DFT results

1. cubic PtRh$_7$ (space group Fm$\bar{3}$m), Pd-for-Pt substitution (Pd$_{\mathrm{Pt}}$), on 1 of 4 sublattice sites: HSE06 substitution energy 0.49 eV
2. 1T-TiS$_2$, Zr-for-Ti substitution (Zr$_{\mathrm{Ti}}$), on 1 of 9 sublattice sites: LDA (remark: doubtful: it includes the strain energy of another functional's geometry) substitution energy -0.42 eV